Calculated properties

bixbyite Y$_{2}$O$_{3}$, substitutional Ge impurity at the Y site complexed with a substitutional N impurity at the O site ($\mathrm{Ge_{Y}}$–$\mathrm{N_{O}}$), charge state -2, at the Y site with 6 O neighbors at 2.28 Å / r2SCAN meta-GGA (remark: such values missed their lab check, which had only other elements) / initial-state Y 3d binding-energy shift from the perfect crystal (one atom 2.6 Å from the defect's centre) -0.69 eV / initial-state Y 3d binding-energy shift from the perfect crystal (one atom 2.7 Å from the defect's centre) -0.78 eV / initial-state Y 3d binding-energy shift from the perfect crystal (one atom 3.0 Å from the defect's centre) -0.56 eV / initial-state Y 3d binding-energy shift from the perfect crystal (one atom 3.6 Å from the defect's centre) -0.56 eV / initial-state Y 3d binding-energy shift from the perfect crystal (one atom 3.9 Å from the defect's centre) -0.69 eV / initial-state Y 3d binding-energy shift from the perfect crystal (one atom 4.6 Å from the defect's centre) -0.77 eV